DFT results

HISS run on dangling bond of N3≡Ga• type near the Si3N4 interface with both polar faces of Al0.25Ga0.75N, 0.6 Å into the Al0.25Ga0.75N from interface 1, the metal face, (0001), of Al0.25Ga0.75N against Si3N4, total charge 0, reaction: Ga-H + HF → Ga-F + H2 (remark: one path at one site in one model; the bonds that change differ from those named; a doubtful saddle; no saddle lies above both ends; not checked against measurements) finished: backward barrier = 2.51 eV
ωB97M-V//ωB97X-D3(BJ) run on gas-phase ion-pair formation e⁻ + tBu-dad → (CH3)2CNCHCHNC(CH3)3⁺ (rearranged) + CH3⁻ + e⁻, parent molecule: 1,4-di-tert-butyl-1,4-diazabutadiene (remark: not checked against measurements) finished: thermochemical onset at 0 K = 8.14 eV
ωB97X-D3(BJ) run on gaseous MoCl(NCMe)2⁻, triplet, rearranged, anion of: bis(acetonitrile)chloromolybdenum finished: net atomic charge of molybdenum in the Hirshfeld scheme = 0.48 e, net atomic charge of chlorine in the Hirshfeld scheme = -0.48 e, spin population (Hirshfeld) of the molybdenum atom = 2.12, spin population (Hirshfeld) of the chlorine atom = 0.05
rev-vdW-DF2 run on O adatom on Ru(10-15) precovered with 8.9 CO per nm², surface cell area 1.35 nm² (remark: the layer rearranges into a higher form than its reference, and a lower one may exist; the search may have missed a lower arrangement of the layer) finished: shortest O–Ru bond length between adsorbate and surface = 1.90 angstrom
HSE06 on r2SCAN+rVV10 geometries run on germanium-doped Pca2_1 ZrO2 (6.25% of cation sites) with the dopants filling neighbouring cation planes perpendicular to the polar c axis successively, Pbcm-mediated uniform switching, O displaced through the metal planes, Zr30Ge2O64 supercell, no external stress finished: computed Eg (at the transition state) = 4.95 eV
DFT-r2SCAN run on Si,C-codoped wurtzite Al0.75Sc0.25N with 8.33% of the cation sites occupied by Si and 8.33% of the anion sites by C, zero stress, one Al32Sc12Si4C4N44 special quasirandom structure (SQS) finished: piezoelectrically stiffened longitudinal sound velocity along the c axis = 9.37 km s⁻¹
r2SCAN+rVV10 run on gaseous methoxo(methyl)bis(methylcyclopentadienyl)hafnium (Hf(MeCp)2Me(OMe)), C atom (bonded to 3 C and Hf; one of 2 alike), isolated gas-phase molecule finished: smallest bond length d(C–C) = 1.41 angstrom, upper end of the C–C bond-length range = 1.49 angstrom, C–Hf bond length = 2.55 angstrom
HSE06 ΔSCF run on amorphous HfO2 film on amorphous InGaZn4O7, Zn atom (bonded to 4 O at 1.91 to 2.09 Å; 2.5 Å into the amorphous InGaZn4O7 from the interface) in a stack (remark: atoms' shifts narrowly missed their lab check; one small model of the interface) finished: Zn 2p binding energy shift relative to the average inside the amorphous InGaZn4O7 = -0.48 eV
rev-vdW-DF2 run on Al(N(CH3)2)Cl2 on the Al-terminated Al3Ta(110) surface finished: change in zero-point energy upon adsorption = 0.02 eV, sum of net atomic Bader charges over the adsorbate = -0.92 e, ΔWF on adsorption, 1.4 nm² per adsorbate = 0.10 eV, ω_max of the adsorbate (harmonic) = 3002 cm⁻¹
ωB97M(2)//PBE0-D3(BJ) run on gas-phase reaction In(NH2)2(NMe2) → In(NH2)(NMe2) + NH2 (remark: not checked against measurements) finished: ΔH_diss(298 K) of the bond = 305.5 kJ/mol
transition-state theory on optB88-vdW//r2SCAN+rVV10 run on bare C54 TiSi2(001) surface, reaction BuPO3H2 → O2P(OH)Bu* + H* (by O-H scission; BuPO3H2 = butylphosphonic acid), in-plane cell area 1.57 nm², pressure of the gas 10 Pa (remark: r2SCAN+rVV10 missed its lab check on sticking probabilities; other bonds change too; the slab has a lower form) finished: decadic logarithm of the reverse reaction rate constant, k in s⁻¹, at 250 °C = 7.7
RPBE + dilute-defect thermodynamics run on Al2Ti in Cmmm, 0.2 at.% off stoichiometry on the Ti-rich side, lattice constants a < b (remark: the same calculation in r2SCAN missed its lab check on diffusion in compounds; a lower path may exist) finished: effective diffusion activation energy parallel to a at 300 °C, divacancy mechanism, including formation and migration terms = 4.45 eV, Q_eff (E_f + Em) for diffusion via Ti interstitials, ∥ a, 300 °C = 4.31 eV
DFT (LDA) run on Hf0.5Zr0.5O2:La (Pca2₁, 6.25% cation-site substitution, 1.56% of O sites vacant for charge balance), (001) thin film under 0% epitaxial strain, equal biaxial, one Hf15Zr15La2O63 SQS supercell, single-domain, Cartesian 1 along the longest lattice vector of the polar cell, 3 along +P with fluorite as the zero of polarization (remark: not checked against measurements) finished: d33,f along the film normal = -4.70 pm/V
DFT-r2SCAN run on amorphous In-Ga-Zn oxide (In:Ga:Zn = 1:1:2), O atom (bonded to 1 In, 1 Ga and 2 Zn; 2.96 Å from the defect) at an O vacancy holding one H (charge +1; as H on metal; the missing O was bonded to 1 Ga and 2 Zn; nearest metals Zn at 1.7 Å, Zn at 1.8 Å, Ga at 2.6 Å, Zn at 3.1 Å and Ga at 3.2 Å) (remark: not checked against measurements; a learned potential made the glass; without the cell's charged background, about 0.2 eV higher per unit of positive charge; with the core hole its sign may differ) finished: ΔEB(O 1s, initial state) with respect to the pristine-film O average = 0.03 eV, initial-state O 1s core-level binding energy shift relative to the same atom in the defect-free structure = 0.07 eV
transition-state theory on r2SCAN+rVV10 run on bare Mo(110), reaction InMe3 → InMe2* + Me* (InMe3 = trimethylindium) at a full inhibitor layer of (dimethylamino)trimethylsilane (bound by SiMe3(NMe2) → SiC5H14N* + ½ H2; 2.0 per nm²), less one molecule per cell,, 1.54 nm² cell, gas at 10 Pa (remark: not checked against measurements; an upper limit; with estimated vibrations) finished: lg of the reactive collision probability at the surface at 250 °C = 0.0
DFT-HSE06 run on O on S's site beside a vacancy of S across the layer in free-standing monolayer 2H-MoS2 (remark: such sites, shapes and spins missed their lab check) finished: net magnetic moment from spin at q = +1 = 1 μB, shortest O–Mo interatomic distance at charge +1 = 2.00 angstrom, Bader charge of the O atom in charge state +1 = -1.15 e, net magnetic moment from spin at q = 0 = 0.0 μB, shortest O–Mo interatomic distance at charge 0 = 2.02 angstrom, Bader charge of the O atom in charge state 0 = -1.09 e
DFT-r2SCAN run on AlN in P6_3mc, IDB*-type inversion domain boundary on the (10-10) plane, ε∥ = +2% (biaxial, in-plane, tension positive) finished: expansion normal to the fault plane = 0.019 angstrom
scalar-relativistic r2SCAN run on isolated neutral Ga–Tl atom pair, lowest electronic state found, relative to the separated-atom limit (remark: not checked against measurements) finished: interatomic potential energy U(r) at r = 0.35 Å = 8705.3 eV, interatomic potential energy U(r) at r = 0.4 Å = 5985.5 eV, interatomic potential energy U(r) at r = 0.45 Å = 4234.0 eV, interatomic potential energy U(r) at r = 0.5 Å = 3032.0 eV, interatomic potential energy U(r) at r = 0.6 Å = 1596.2 eV, interatomic potential energy U(r) at r = 0.7 Å = 898.9 eV
DFT-r2SCAN run on a-InGaZnO (In:Ga:Zn = 3:1:2), In atom (bonded to 5 O at 2.09 to 2.23 Å), no defects, quench #1 (remark: such values missed their lab check, which had only other elements; a learned potential made the glass) finished: indium-115 quadrupolar coupling C_Q = 272 MHz, EFG asymmetry parameter η = 0.22
DFT-r2SCAN run on cubic Y2O3, Hf incorporated on the Y sublattice (Hf_{Y}), charge +1, on the Y site with 6 O at 2.25 to 2.33 Å, atom: O with 1 Hf at 2.09 Å and 3 Y at 2.32 to 2.39 Å, 2.1 Å from the defect finished: ground-state Bader charge of O = -1.43 e, Bader charge difference Δq of O (defective minus pristine crystal) = 0.04 e
PBE0-D3(BJ)//ωB97X-D3(BJ) run on gas-phase proton-transfer reaction BCl3 + CH3CH(CH3)OH → BCl2OCH(CH3)2 + HCl (remark: the same calculation in ωB97M-V missed its lab check on activation energies) finished: enthalpy barrier at 298 K with respect to the free reactants on the singlet potential energy surface = 7.5 kJ/mol
r2SCAN+rVV10 run on isolated Cr atom on defective free-standing ML GaS (one V_S, upper face), adsorption from the upper side, relaxed finished: Bader partial charge of chromium = 0.71 e, Hirshfeld magnetic moment of Cr = 4.02 μB, M_tot = 4 μB, r_min(Cr–Ga) = 2.49 angstrom, r_min(Cr–S) = 2.57 angstrom
a collision-limit estimate on PBE0-D3(BJ) run on gas-phase reaction AlMe2(CH2tBu) → AlMe2 + CH2tBu (remark: not checked against measurements) finished: upper limit of log10 k∞ (k∞ in s⁻¹) at 200 °C = -15.0, upper limit of log10 k∞ (k∞ in s⁻¹) at 300 °C = -8.9, upper limit of log10 k∞ (k∞ in s⁻¹) at 400 °C = -4.7
r2SCAN+rVV10 run on C2H6 on the (101) face of low-cristobalite SiO2 bearing 4.9 single silanol groups per nm², molecularly adsorbed at 0.61 per nm² finished: shortest adsorbate-surface H(ads)···O(surf) contact (non-bonded) = 2.71 angstrom, largest change in C–H bond distance upon adsorption = 0.001 angstrom, largest change in C–C bond distance upon adsorption = 0.000 angstrom